{"formula": "reaction Rh(MeCp)(chd)* + H* → Rh(chd)* + MeCpH* on Rh(211)", "case": "MeCpH: 1-methylcyclopentadiene, chd: 1,3-cyclohexadiene", "xc": "rev-vdW-DF2", "remark": "the saddle is only one stage's, and another may be higher; a lower path, on which other bonds change too, may exist; DFT didn't follow the whole path", "Rh-C distance in the transition state (breaking bond) [Å]": 2.17, "C-H distance in the transition state (forming bond) [Å]": 1.44, "magnitude of the transition state's imaginary frequency (rigid slab) [cm-1]": 844, "net Bader charge on the adsorbate in the transition state [e]": -0.02, "zero-point correction to the forward barrier [eV]": -0.02}
{"formula": "surface reaction Rh(CH₂CHCH₂)(CO)₂(ads) → Rh(CO)₂(ads) + CH₂CHCH₂(ads) on Al/Rh-terminated RhAl(110) with preadsorbed Rh at a coverage of 15.8 nm⁻²", "case": "1.01 nm² cell", "xc": "rev-vdW-DF2", "remark": "the saddle is mainly another motion than the bond's breaking", "Rh-C distance in the transition state (breaking bond) [Å]": 2.23, "magnitude of the transition state's imaginary frequency (rigid slab) [cm-1]": 200, "net Bader charge on the adsorbate in the transition state [e]": -0.45, "zero-point correction to the forward barrier [eV]": -0.11}